Simulation summary

tetragonal SrMnRhP2 (strontium manganese rhodium phosphide) [I-4m2, tetragonal] / DFT-r2SCAN (remark: without LO-TO splitting) / highest zone-center phonon frequency 397 cm-1
KCaI2Br [P1] / DFT-r2SCAN / highest zone-centre vibration of the computed cell 199.7 cm⁻¹ / energy of mixing from KCaBr3 and KCaI3 in the R-3 structure 7.328 meV/atom